Calculated properties

When hexagonal MoSSe (No. 187) (under biaxial strain of -2% in the (0001) plane) is calculated with MACE-MPA-0+D3(BJ) (machine-learned potential), the energy relative to the unstrained structure is 14.13 meV per atom and the mean biaxial stress (tension positive) is -6.194 GPa. When D019 GaTi₃ (No. 194) (uniaxially strained by -0.75% along [112̄0]) is calculated with r2SCAN, the energy relative to the unstrained structure is 0.307 meV per atom and the uniaxial stress σ (positive in tension) is -0.929 GPa.